First-principles data

- FeLiAsO4 (space group C222_1): a learned potential, quasi-harmonic to first order, on a structure that the potential relaxed and DFT didn't axial thermal expansivity (1/c)(dc/dT) at 300 K from an ML potential 2.6 10⁻⁶/K